B substituting for Si at the tetragonal WSi2(110)/N-terminated TiN(111) coincidence interface, area per solute 0.71 nm², supercell with 4:9 surface cells, rotation angle 0.2°, in-plane strains in TiN of 1.2% and 0.4%; r2SCAN (remark: not checked against measurements; an idealized interface, with no sites tried inside the TiN; the fracture surfaces are metastable); bulk-to-surface segregation energy (substitutional in WSi2 to the TiN fracture face, negative when the surface is preferred): -1.87 eV